Al6AsP2Sb3 (space group Cm), -1.6% uniaxial strain along [001]
functional: DFT-PBE
hole conductivity effective mass (directional harmonic mean): 0.214 m_e
E_strain: 1.876 meV atom⁻¹
longitudinal stress in uniaxial tension (+) or compression (−): -1.473 GPa